Computed values

[scalar-relativistic LDA] single gas-phase pair of neutral Ne and K atoms, lowest electronic state found, head-on collision, by centre-of-mass energy (remark: not checked against measurements): apsis of the collision at 1000 eV = 0.3829 Å, apsis of the collision at 3000 eV = 0.2336 Å
[PBEsol] polar orthorhombic (space group No. 29) ZrO2 co-substituted with Al (3.12% of cation sites) and Sc (3.12% of cation sites) plus compensating O-site vacancies (1.56% of O sites), stress-free, one quasi-random Zr30AlScO63 cell, uniform polarization reversal through the tetragonal structure (remark: not checked against measurements): ΔEsw (switching barrier) = 39.2 meV per formula unit, ΔE(reversed − initial), same dopant site occupancy = 29.4 meV per formula unit, Psp (half the switching charge along c) = 48.0 μC/cm2
[r2SCAN] a-InGaZnO (In:Ga:Zn = 2:1:2), Ga atom (bonded to 4 O; 3.50 Å from the defect) at an O vacancy holding one H (charge -1; as H on metal; the missing O was bonded to 2 In, 1 Ga and 1 Zn; nearest metals Zn at 1.9 Å, In at 2.0 Å, In at 2.5 Å, Ga at 2.6 Å and Zn at 3.2 Å) (remark: such values missed their lab check; a learned potential made the glass; metals trap two of the electrons, and in HSE06 such forms are almost never as stable as charge +1): C_Q(⁷¹Ga) = 9.4 MHz, quadrupolar asymmetry = 0.70
[HSE06-D3//r²SCAN+rVV10] 3-hexyne adsorbed on bare Cu2O(111), coverage 0.81 per nm², intact (remark: the surface is metastable, as it has a lower form; a bond of the surface opens): electronic adsorption energy ΔE_ads, exothermic negative = -2.01 eV
[PBE0-D3(BJ)/SMD//B3LYP-D4] aqueous-phase oxidation of GeH(SiH3)(OH)-SiH3 (a cluster representing SiGe) at the Ge-Si bond by the HO2⁻ ion, 3 further explicit waters, etchant at 1 mol/L, an alternative to the lowest path found, multistep oxidation (remark: this method missed its lab check; the vibrations don't confirm a saddle; ωB97M-V's barriers for Ge and SiGe are far above those from measured etch rates): largest free energy barrier at 25 °C measured from the reactants or any preceding minimum = 42.5 kJ/mol
[r2SCAN] amorphous phase of InGaZnO4 (3 K/ps quench), O atom (bonded to 1 In and 2 Ga; 3.18 Å from the defect) at an O vacancy (charge 0; the missing O was bonded to 3 In; nearest metals In at 1.7 Å, In at 2.1 Å, In at 2.4 Å, Ga at 2.9 Å and Ga at 3.5 Å) (remark: not checked against measurements; a learned potential made the glass; with the core hole its sign may differ): initial-state contribution to the O 1s binding energy shift from the average over O atoms in the defect-free film = 0.14 eV, ΔEB(O 1s, initial state) with respect to the same site in the defect-free cell = 0.34 eV
[r²SCAN+rVV10] Pca21-phase HfO2 with Mo on 12.5% and vacancies on 6.25% of the cation sites, the vacancies compensating the dopant charge, stress-free, one quasi-random Hf26Mo4O64 cell, single domain, axis 1 the long one and 3 along the polarization as counted from fluorite (remark: not checked against measurements): piezoelectric coefficient e31 = -3.13 C/m2, piezoelectric coefficient e32 = -2.33 C/m2, piezoelectric coefficient e15 = -0.68 C/m2, piezoelectric coefficient e24 = 0.49 C/m2
[B2GP-PLYP-D3(BJ)//ωB97X-D3(BJ)] gaseous RuMeF3, name: trifluoro(methyl)ruthenium (remark: a ground state's spin is unsure): relative electronic energy of the singlet (triplet = 0) = 0.10 eV